DFT results

1. KHgSb [P6₃/mmc], p-type conduction: HSE06 with spin–orbit coupling peak relaxation-time-normalized power factor at 300 K 13 ×10¹⁰ W/(m K² s), peak relaxation-time-normalized power factor at 600 K 25 ×10¹⁰ W/(m K² s), peak relaxation-time-normalized power factor at 900 K 37 ×10¹⁰ W/(m K² s)